Simulation summary

Q: What does TM give for P substituting for O (site 6 of 7) in PbZr3O7 (space group P21/m) (1 in 28)?
A: The net spin moment of the cell is 1 μB and the largest spin moment on one atom is 0.281 μB.

Q: What does PBEsol+D3(BJ) give for the Pb_Al defect (site 5 of 8) in ordered AlAs0.875Sb0.125 (space group #8) (1 of 16 replaced) (remark: doubtful)?
A: The net spin moment of the cell is 0.206 μB and the largest spin moment on one atom is 0.022 μB.

Task: estimate the HSE result for the Co_V defect in rutile vanadium dioxide (25% Co-doped).
Answer: net spin moment of the cell 1.999 μB and largest spin moment on one atom 0.901 μB

Task: estimate the r²SCAN result for a neutral Cl vacancy (next to 6 Cs) in Cs3MnCl5 (space group I4/mcm) (36-atom cell).
Answer: net spin moment of the cell 19 μB and largest spin moment on one atom 4.321 μB

Q: What does PBEsol+SOC give for Ni substituting for N in AgBC4N4 (space group P-43m) (1 in 16)?
A: The net spin moment of the cell is 1.002 μB, the largest spin moment on one atom is 0.306 μB and the largest orbital moment on one atom, in size is 0.301 μB.

Q: What does r²SCAN give for the neutral He_i defect in barium indium vanadium fluoride BaInVF6 (space group #156) (27-atom supercell)?
A: The net spin moment of the cell is 6 μB and the largest spin moment on one atom is 1.635 μB.

Task: estimate the rVV10 result for the Ba_Hf defect in CdI2-type hafnium disulfide (1 of 9 replaced) (remark: doubtful).
Answer: net spin moment of the cell 0.213 μB and largest spin moment on one atom 0.038 μB

Q: What does MS1 give for a neutral Fe vacancy in CdFe2O4 (space group I41/amd) (28-atom cell)?
A: The net spin moment of the cell is 2 μB and the largest spin moment on one atom is 4.087 μB.

Q: What does r²SCAN give for Br substituting for O (site 3 of 4) in Be2La2O5 (space group C2/c) (1 in 20)?
A: The net spin moment of the cell is 1 μB and the largest spin moment on one atom is 0.175 μB.

Q: What does PBEsol+SOC give for the As_O defect in Hf2 N2 O1 (space group #139) (1 of 5 replaced)?
A: The net spin moment of the cell is 1 μB, the largest spin moment on one atom is 0.319 μB and the largest orbital moment on one atom, in size is 0.236 μB.

Q: What does r2SCAN+D3(BJ) give for the H_O defect (4-fold site) in perovskite YVO3 (space group #62) (1 of 24 replaced)?
A: The net spin moment of the cell is 17 μB and the largest spin moment on one atom is 1.778 μB.

Task: estimate the GGA-PBEsol result for the Li_Se defect (site 1 of 2) in gamma-indium monoselenide (1 of 14 replaced) (remark: doubtful).
Answer: net spin moment of the cell 0.000 μB and largest spin moment on one atom 0.000 μB

Q: What does r²SCAN give for the Se_Br defect (5-fold site) in lithium manganese bromide Li2MnBr4 (space group #65) (1 of 16 replaced)?
A: The net spin moment of the cell is 19 μB and the largest spin moment on one atom is 4.602 μB.

Task: estimate the r2SCAN+D3(BJ)-ATM result for the Ag_Sr defect (site 2 of 2) in α-strontium metasilicate (space group #15) (1 of 6 replaced).
Answer: net spin moment of the cell 1 μB and largest spin moment on one atom 0.497 μB

Task: estimate the GGA-PBEsol result for the neutral Rb_i defect in Br6 Na1 Rb1 Te1 (space group #149) (27-atom supercell).
Answer: net spin moment of the cell 1 μB and largest spin moment on one atom 0.121 μB

Task: estimate the r2SCAN+D3(BJ) result for the Ge_As defect (6-fold site) in As3 Cu1 O8 (space group #12) (1 of 12 replaced).
Answer: net spin moment of the cell 1.074 μB and largest spin moment on one atom 0.252 μB